Ga2Si2O7 (P21/c, monoclinic), element: Si by r²SCAN -> mean screening shift of Si 2p3/2 2.31 eV